{"compound": "W-Mo-Ru compound W₃Mo₃Ru₇", "space_group": "No. 160", "system": "neutral missing molybdenum atom (next to 2 Mo and 6 Ru), 52-atom cell, chemical potentials of the pure elements", "method": "DFT-r2SCAN", "E_form [eV]": 3.01}